PET-OMAD-S (machine-learned potential) gives ordered Sc0.5Ga0.5N (space group P1, triclinic) a mixing energy relative to GaN and ScN in the F-43m structure of 52.46 meV per atom.
HSE06 predicts that GaSc5N6 (space group Cm, monoclinic) (remark: doubtful: it includes the strain energy of another functional's geometry) has a mixing energy relative to GaN and ScN in the F-43m structure of 38.48 meV per atom.